With a dielectric-dependent hybrid with spin–orbit coupling, we obtain for β-In0.25Ga1.75O3/β-Al0.25Ga1.75O3 on β-Ga2O3(010) (remark: this method failed a lab check: barrier for holes) a valence-band offset (β-In0.25Ga1.75O3 minus β-Al0.25Ga1.75O3) of -0.0647 eV. With r²SCAN+rVV10, we obtain for Fm-3m MgO(100) on Pnma LaYO3(001), fit 2 a separation work of 0.984 J m⁻², a shortest interatomic distance across the interface of 2.09 angstrom and a potential step due to the interface dipole of 0.148 eV. Calculations on L12 Ti3Al in Pm-3m with PBEsol yield a magnetic moment of 0.00 μB per atom. Calculations on Ti8Ga4N in No. 47 with r2SCAN yield an average volume per atom of 15.3 Å^3/atom.